First-principles data

Compound, Symmetry, System, Theory, Result
ordered GaP0.5As0.5, No. 160, in the In2PAs lattice, PET-OMat-S+D3(BJ) (machine-learned potential), elastic modulus C44 30.92 GPa; Poisson's ratio (Hill) -0.038; polycrystalline longitudinal sound velocity 4.085 km s⁻¹; transverse acoustic velocity vT in polycrystalline form 2.941 km s⁻¹; elastic-constant Debye temperature TD 315.4 K
VNb5N6, P-6m2, +1% biaxial strain in the (11-20) plane, PBE, a-axis length 2.975 angstrom; c 16.64 angstrom; mass density 7.874 g/cm3; mean nearest-neighbour (NN) spacing 2.190 angstrom; shortest bond length from V to its first coordination sphere 2.130 angstrom; distance from V to its farthest first-shell neighbor 2.152 angstrom